1. Fe1 Ge3 Ni5 (P6_3/mcm): r2SCAN energy of formation -0.2 eV/atom
2. Li2BeO2 (I-42d): PBE0 energy of formation -2.3 eV/atom
3. B1 Nb1 Pt7 (P4/mcc): r²SCAN+rVV10 energy of formation -0.3 eV/atom
4. As3 Cu1 Si17 (Pm): r2SCAN energy of formation 0.0 eV/atom
5. Ge1 Ni2 Te1 (R3m): r2SCAN energy of formation -0.2 eV/atom
6. N1 O47 Si15 Ta1 Ti8 (P1): r²SCANh energy of formation -3.1 eV/atom
7. C1 N2 Yb1 (R-3m): r2SCAN energy of formation -1.0 eV/atom
8. Co1 Na1 O4 Ti1 (Pmmn): r2SCAN energy of formation -2.3 eV/atom
9. Ag1 Al3 (P6_3/mmc): r²SCAN+rVV10 energy of formation 0.1 eV/atom
10. Ge4 O9 Sn1 (C2): r2SCAN energy of formation -1.7 eV/atom
11. Bi1 Nb2 S4 Sn1 (P3m1): r²SCAN+rVV10 energy of formation -0.9 eV/atom
12. BaLa2Te4 (I-42d): r²SCAN+rVV10 energy of formation -2.0 eV/atom
13. ThCr2Si2 (I4/mmm): r2SCAN energy of formation -0.6 eV/atom
14. Pt11Bi16I6 (P4212): r²SCAN+rVV10 energy of formation -0.3 eV/atom
15. Cu5 Mn6 Ni1 O16 (C222_1): r²SCAN+U energy of formation -1.5 eV/atom
16. Cu1 Mn5 Sb3 (P4/nmm): r2SCAN energy of formation -0.1 eV/atom
17. Ba1 Ca1 Li4 N6 Si2 Sr1 (P1): r2SCAN energy of formation -1.0 eV/atom
18. Ac1 As1 Ba4 S4 (I4/m): r²SCAN+rVV10 energy of formation -2.3 eV/atom
19. Al4 Mo2 O9 (C2/m): r²SCAN+U energy of formation -2.9 eV/atom
20. Li4Bi3SbSe8 (P3m1): r²SCAN+rVV10 energy of formation -0.8 eV/atom
21. N24 Si6 Ta15 Zn1 (P-62m): r2SCAN energy of formation -1.2 eV/atom
22. Ag15 Al16 Bi1 S8 Se24 (P1): r²SCANh energy of formation -0.8 eV/atom
23. Mg4HfPd4 (I4/mmm): r2SCAN energy of formation -0.7 eV/atom
24. GaTi4Se4S4 (F-43m): r2SCAN energy of formation -1.4 eV/atom
25. MgNi18Pt33Ag8 (P-3m1): r2SCAN energy of formation -0.1 eV/atom
26. Mn2 Pt5 W1 (Cmmm): r2SCAN energy of formation -0.4 eV/atom
27. Ge5 Si1 (Cmc2_1): r2SCAN energy of formation 0.0 eV/atom
28. Be1 Li2 Nb2 O5 (R3m): r2SCAN energy of formation -2.6 eV/atom
29. Ba2HfOsO6 (Fm-3m): PBEsol energy of formation -2.6 eV/atom
30. Ag1 Ba2 O6 Ru1 (Pmc2_1): r2SCAN energy of formation -1.7 eV/atom
31. Hf2 Lu1 N8 Ta4 (P2/m): r2SCAN energy of formation -1.6 eV/atom
32. Ni1 Pd2 Si3 (P2_1/c): r2SCAN energy of formation -0.5 eV/atom